{"formula": "3C-carborundum", "case": "Pt on the Si site (PtSi), lowest-energy structure taken separately for each charge", "xc": "DD-r2SCAN", "remark": "not checked against measurements", "trace of the relaxation volume tensor for q = +1, EF at the VBM [Å3]": 6.0, "V_rel (q = +1, EF = CBM) [Å3]": 5.7, "(dE_f/dε_∥)_min over orientations, (001) biaxial strain, tension positive, q = +1, EF = E_VBM [meV/%]": -154, "biaxial strain coefficient of the defect formation energy ((001) plane, tensile positive), highest value over all orientations, charge state +1, Fermi energy at the valence-band edge [meV/%]": -45, "dE_f/dε for uniaxial stress ∥ [110] (ε > 0 in tension, q = +1, EF = E_VBM, min. over orientations) [meV/%]": -82, "maximum strain derivative of the defect formation energy over orientations, uniaxial tension along [110], charge state +1, Fermi level at the VBM [meV/%]": -24}
{"formula": "bixbyite scandium(III) oxide", "case": "Mg–Mg defect pair (MgSc–MgSc), lowest-energy structure taken separately for each charge", "xc": "HSE", "remark": "the pair may not be bound; not checked against measurements", "trace of the relaxation volume tensor for q = -2, EF at the VBM [Å3]": -0.4, "V_rel (q = -2, EF = CBM) [Å3]": -3.0, "(dE_f/dε_∥)_min over orientations, (001) biaxial strain, tension positive, q = -2, EF = E_VBM [meV/%]": 2, "biaxial strain coefficient of the defect formation energy ((001) plane, tensile positive), highest value over all orientations, charge state -2, Fermi energy at the valence-band edge [meV/%]": 10, "dE_f/dε for uniaxial stress ∥ [110] (ε > 0 in tension, q = -2, EF = E_VBM, min. over orientations) [meV/%]": -5, "maximum strain derivative of the defect formation energy over orientations, uniaxial tension along [110], charge state -2, Fermi level at the VBM [meV/%]": 11}
{"formula": "Pd2Al3", "sg": "P-3m1", "case": "interstitial O next to a vacancy of Al, vacancy on the 2d Al site", "xc": "r²SCAN", "remark": "only metastable, as the same atoms are lower as a pair", "ΔV_rel, 180-site supercell [Å3]": 2.7, "nearest defect atom–Al distance [Å]": 1.87, "O defect to vacant-site-center distance [Å]": 2.11, "Bader charge of the O defect atom [e]": -1.68}
{"formula": "calcium difluoride", "sg": "Fm-3m, #225", "case": "Li–vacancy defect pair (LiCa–VCa), most stable configuration on the diffusion path", "xc": "GGA-PBEsol", "remark": "the pair may not be bound; not checked against measurements", "trace of the relaxation volume tensor for q = -3, EF at the VBM [Å3]": 23.0, "V_rel (q = -3, EF = CBM) [Å3]": -9.4}